Calculated properties

Calculations on a single Y adatom on Rh(110) with transition-state theory on PBEsol (remark: the same calculation in r2SCAN+rVV10 missed its lab check on barriers) yield a single-path hopping rate in the second most favourable direction at 25 °C of 9.2e-10 s⁻¹, a single-path hopping rate in the second most favourable direction at 100 °C of 1.7e-05 s⁻¹, a single-path hopping rate in the second most favourable direction at 250 °C of 1.2 s⁻¹ and a single-path hopping rate in the second most favourable direction at 400 °C of 580 s⁻¹.
Calculations on a single Hf adatom on bare NiAl(110) with transition-state theory on rev-vdW-DF2 with r2SCAN+rVV10's prefactor (remark: the same calculation in r2SCAN+rVV10 missed its lab check on barriers) yield a single-path hopping rate in the second most favourable direction at 25 °C of 0.014 s⁻¹, a single-path hopping rate in the second most favourable direction at 100 °C of 10 s⁻¹, a single-path hopping rate in the second most favourable direction at 250 °C of 19000 s⁻¹ and a single-path hopping rate in the second most favourable direction at 400 °C of 1.2e+06 s⁻¹.
With transition-state theory on RPBE with PBEsol's prefactor, we obtain for N_1 on W(211) (remark: the same calculation in r2SCAN+rVV10 missed its lab check on barriers) a single-path hopping rate in the second most favourable direction at 25 °C of 3.5e-06 s⁻¹, a single-path hopping rate in the second most favourable direction at 100 °C of 0.018 s⁻¹, a single-path hopping rate in the second most favourable direction at 250 °C of 290 s⁻¹ and a single-path hopping rate in the second most favourable direction at 400 °C of 65000 s⁻¹.